Computed values

- W (No. 223): r2SCAN ⟨V_Bader⟩(W) 16.1 Å3
- AlMg4Sc3 (No. 71): r2SCAN ⟨V_Bader⟩(Sc) 16.1 Å3, ⟨V_Bader⟩(Mg) 22.0 Å3, ⟨V_Bader⟩(Al) 39.4 Å3
- SnBeN2 (No. 122): r2SCAN ⟨V_Bader⟩(Be) 1.6 Å3, ⟨V_Bader⟩(Sn) 13.2 Å3, ⟨V_Bader⟩(N) 14.6 Å3
- Y11Ir5O28 (P1): r2SCAN ⟨V_Bader⟩(Y) 12.3 Å3, ⟨V_Bader⟩(Ir) 12.2 Å3, ⟨V_Bader⟩(O) 13.0 Å3
- La4Si2O7Se3 (No. 141): r2SCAN ⟨V_Bader⟩(La) 19.3 Å3, ⟨V_Bader⟩(Si) 2.9 Å3, ⟨V_Bader⟩(O) 14.5 Å3, ⟨V_Bader⟩(Se) 31.8 Å3
- fluorite-type PbF2: r2SCAN ⟨V_Bader⟩(Pb) 21.0 Å3, ⟨V_Bader⟩(F) 15.1 Å3
- C14H19IN2 (P-1): r²SCAN+rVV10 ⟨V_Bader⟩(C) 10.2 Å3, ⟨V_Bader⟩(H) 6.4 Å3, ⟨V_Bader⟩(N) 10.9 Å3, ⟨V_Bader⟩(I) 54.1 Å3
- YbCaRb2Sb2 (No. 115): r²SCAN+rVV10 ⟨V_Bader⟩(Rb) 34.2 Å3, ⟨V_Bader⟩(Ca) 16.5 Å3, ⟨V_Bader⟩(Yb) 21.9 Å3, ⟨V_Bader⟩(Sb) 65.6 Å3
- RbMg4BiSb2 (P4/mmm): r²SCAN+rVV10 ⟨V_Bader⟩(Rb) 32.3 Å3, ⟨V_Bader⟩(Mg) 8.1 Å3, ⟨V_Bader⟩(Bi) 59.4 Å3, ⟨V_Bader⟩(Sb) 63.6 Å3
- In2H3P3O9 (No. 176): r2SCAN ⟨V_Bader⟩(In) 11.6 Å3, ⟨V_Bader⟩(H) 11.3 Å3, ⟨V_Bader⟩(P) 3.7 Å3, ⟨V_Bader⟩(O) 17.1 Å3
- Co2LaSb2 (No. 129): r2SCAN ⟨V_Bader⟩(La) 21.7 Å3, ⟨V_Bader⟩(Co) 15.2 Å3, ⟨V_Bader⟩(Sb) 23.8 Å3
- Cu3Ti2 (No. 129): r2SCAN ⟨V_Bader⟩(Ti) 11.4 Å3, ⟨V_Bader⟩(Cu) 14.8 Å3
- AlZn3Ca2 (No. 69): r2SCAN ⟨V_Bader⟩(Ca) 14.5 Å3, ⟨V_Bader⟩(Zn) 25.8 Å3, ⟨V_Bader⟩(Al) 24.3 Å3
- Cu2Ni7Y3 (No. 166): r2SCAN ⟨V_Bader⟩(Y) 14.4 Å3, ⟨V_Bader⟩(Ni) 14.6 Å3, ⟨V_Bader⟩(Cu) 13.4 Å3
- CuTl2Cl2F2 (No. 64): r²SCAN+U+rVV10 ⟨V_Bader⟩(Tl) 27.3 Å3, ⟨V_Bader⟩(Cu) 10.2 Å3, ⟨V_Bader⟩(Cl) 28.5 Å3, ⟨V_Bader⟩(F) 13.0 Å3
- Al3YCl12 (No. 151): r²SCAN+rVV10 ⟨V_Bader⟩(Y) 13.9 Å3, ⟨V_Bader⟩(Al) 4.6 Å3, ⟨V_Bader⟩(Cl) 33.7 Å3
- Ga3Zn4AuCa2 (No. 115): r2SCAN ⟨V_Bader⟩(Ca) 14.4 Å3, ⟨V_Bader⟩(Au) 25.8 Å3, ⟨V_Bader⟩(Zn) 18.0 Å3, ⟨V_Bader⟩(Ga) 21.2 Å3
- AgPtCl6 (C2/c): r²SCAN+rVV10 ⟨V_Bader⟩(Ag) 16.7 Å3, ⟨V_Bader⟩(Pt) 14.2 Å3, ⟨V_Bader⟩(Cl) 26.8 Å3
- In3Ni2Y3 (No. 189): r2SCAN ⟨V_Bader⟩(Y) 16.1 Å3, ⟨V_Bader⟩(Ni) 21.4 Å3, ⟨V_Bader⟩(In) 28.3 Å3
- RbTl2Br3 (Immm): r²SCAN+rVV10 ⟨V_Bader⟩(Rb) 28.7 Å3, ⟨V_Bader⟩(Tl) 33.7 Å3, ⟨V_Bader⟩(Br) 42.2 Å3
- YScCu2Ge2 (P-3m1): r2SCAN ⟨V_Bader⟩(Y) 15.8 Å3, ⟨V_Bader⟩(Sc) 11.0 Å3, ⟨V_Bader⟩(Cu) 16.2 Å3, ⟨V_Bader⟩(Ge) 23.5 Å3
- Al4Ga4Mg3 (No. 71): r2SCAN ⟨V_Bader⟩(Mg) 7.4 Å3, ⟨V_Bader⟩(Ga) 32.6 Å3, ⟨V_Bader⟩(Al) 12.8 Å3
- Y2PdAu (P21/m): r2SCAN ⟨V_Bader⟩(Y) 16.2 Å3, ⟨V_Bader⟩(Pd) 28.8 Å3, ⟨V_Bader⟩(Au) 31.2 Å3
- Mn3SbTe3 (No. 176): r²SCAN+rVV10 ⟨V_Bader⟩(Mn) 13.1 Å3, ⟨V_Bader⟩(Sb) 28.6 Å3, ⟨V_Bader⟩(Te) 37.1 Å3